First-principles data

We ran RPBE//r2SCAN+rVV10 on a neutral Bi atom on As's site in clean GaAs(001)-(2×4)β2 (2.55 nm² cell) (remark: r2SCAN+rVV10 missed its lab check) and found that its surface segregation energy from layer 7 to the outermost layer, negative if favored is -1.08 eV, its segregation energy from the seventh atomic layer to the third atomic layer (a fourfold site) (negative if favourable) is -0.40 eV, its segregation energy from the seventh atomic layer to the third atomic layer (a threefold site next to one anion) (negative if favourable) is -1.00 eV and its E_seg(L7→L5), negative for favourable segregation is -0.19 eV.